{"compound": "bare Co(0001) surface", "system": "In atom (bonded to 3 Co of the surface) of reacted InCl3 (split into In (on Co) and 3 × Cl (on Co)), coverage 1.19 × 10¹⁴ cm⁻²", "method": "r2SCAN+rVV10", "remark": "other products may be lower", "shortest bond length In-Co (to the surface) [Å]": 2.62, "longest bond length In-Co (to the surface) [Å]": 2.92, "height above the adsorbate-free surface's top heavy atom [Å]": 2.4}